With PBEsol, we obtain for NaNbO2 in R3m (remark: without LO-TO splitting) a top optical phonon of 629 cm-1.